Simulation summary

formula; symmetry; system; functional; remark; result
monoclinic Hf2TiIrO8; C2/m, no. 12; -1.5% biaxial strain in the (001) plane; MACE-MPA-0 (machine-learned potential); -; "energy relative to the unstrained cell 4.128 meV/atom; mean in-plane stress, positive in tension -3.645 GPa"
Na2InBiI6; R3; +1% biaxial strain in the (0001) plane, other dimensions held; CHGNet 0.3.0 (machine-learned potential); -; "energy relative to the unstrained cell 0.559 meV/atom; mean in-plane stress, positive in tension 0.203 GPa"
C5H9NO6S; P-1; +1.5% uniaxial strain along [001]; PET-OMAD-S+D3(BJ) (machine-learned potential); -; "energy relative to the unstrained cell 0.187 meV/atom; uniaxial stress, positive in tension 0.397 GPa"
TaAsP; P2/c; -1.6% uniaxial strain along [010]; PET-MAD-S 1.6 (machine-learned potential); -; "energy relative to the unstrained cell 2.165 meV/atom; uniaxial stress, positive in tension -2.582 GPa"
CuAlTe2; I-42d; +0.8% uniaxial strain along [100]; r2SCAN; -; "energy relative to the unstrained cell 0.253 meV/atom; uniaxial stress, positive in tension 0.551 GPa"
tetragonal NbW6Al; P4/mmm, no. 123; +1.6% biaxial strain in the (001) plane; CHGNet 0.3.0 (machine-learned potential); -; "energy relative to the unstrained cell 3.346 meV/atom; mean in-plane stress, positive in tension 2.049 GPa"
cubic perovskite TlNiF3; Pm-3m, no. 221; +2% biaxial strain in the (110) plane, other dimensions held; r2SCAN; -; "energy relative to the unstrained cell 6.755 meV/atom; mean in-plane stress, positive in tension 3.788 GPa"
tetragonal Sr2Au10AlGa; P-4m2, no. 115; -2% uniaxial strain along [001]; PET-OMat-S (machine-learned potential); -; "energy relative to the unstrained cell 2.956 meV/atom; uniaxial stress, positive in tension -2.333 GPa"
orthorhombic C8O4Te2; Pnnm, no. 58; +3% biaxial strain in the (001) plane; r²SCAN+D3(BJ); -; "energy relative to the unstrained cell 1.872 meV/atom; mean in-plane stress, positive in tension 0.567 GPa"
tetragonal Rh8Cu; I4/mmm, no. 139; +4.5% shear strain between [001] and [100]; SevenNet-l3i5 (machine-learned potential); -; "energy relative to the unstrained cell 12.57 meV/atom; shear stress 6.376 GPa"
tetragonal YHf2Al4; I4/mmm, no. 139; -0.8% biaxial strain in the (001) plane; BEEF-vdW; -; "energy relative to the unstrained cell 1.717 meV/atom; mean in-plane stress, positive in tension -1.628 GPa"
β-V2O5; -; -1% biaxial strain in the (001) plane; rev-vdW-DF2; -; "energy relative to the unstrained cell 2.084 meV/atom; mean in-plane stress, positive in tension -2.687 GPa"
4H-GaSe; -; +2.4% shear strain between [11-20] and [0001]; PET-OMAD-S+D3(BJ) (machine-learned potential); -; "energy relative to the unstrained cell 0.532 meV/atom; shear stress 0.314 GPa"
cubic Mg2GeSe4; Fd-3m, no. 227; -0.75% biaxial strain in the (001) plane; r2SCAN; -; "energy relative to the unstrained cell 0.725 meV/atom; mean in-plane stress, positive in tension -0.656 GPa"
CoNb6; I4/mmm; +0.75% uniaxial strain along [001]; PET-MAD-S 1.6 (machine-learned potential); -; "energy relative to the unstrained cell 0.401 meV/atom; uniaxial stress, positive in tension 1.066 GPa"
monoclinic CoPt7Ge4; Pm, no. 6; +3% biaxial strain in the (001) plane, other dimensions held; PBEsol; doubtful; energy relative to the unstrained cell 31.42 meV/atom